HSE predicts that a fluorine-on-selenium substitution in olivine-type Mg2GeSe4 (8d: 0.17, 0.52, 0.25) (remark: further charges may be stable) has a transition level above valence band (+1/-1) of 1.40 eV and a transition level below conduction band (+1/-1) of 1.02 eV. r2SCAN with HSE06 band edges gives a nitrogen-on-oxygen substitution in LiPrO2 (P21/c, no. 14) (4e site (0.41, 0.24, 0.98)) (remark: 4f levels left out) a transition level above valence band (+3/+2) of 0.73 eV, a transition level below conduction band (+3/+2) of 4.23 eV, a transition level above valence band (+2/0) of 1.24 eV, a transition level below conduction band (+2/0) of 3.72 eV, a transition level above valence band (0/-1) of 2.02 eV and a transition level below conduction band (0/-1) of 2.94 eV. r2SCAN with HSE06 band edges predicts that sulfur on the aluminum site in tetragonal dialuminum trisulfide (site multiplicity 16, Wyckoff letter h, frac. coords 0 0.02 0.67) has a transition level above valence band (+1/0) of 0.98 eV, a transition level below conduction band (+1/0) of 1.61 eV, a transition level above valence band (0/-1) of 1.40 eV and a transition level below conduction band (0/-1) of 1.19 eV. HSE gives a complex of a vacancy on the tungsten sublattice and a molybdenum-on-tungsten substitution in 2H-tungsten(IV) sulfide (P63/mmc, no. 194) a transition level above valence band (0/-1) of 0.16 eV, a transition level below conduction band (0/-1) of 1.34 eV, a transition level above valence band (-1/-2) of 0.80 eV and a transition level below conduction band (-1/-2) of 0.71 eV.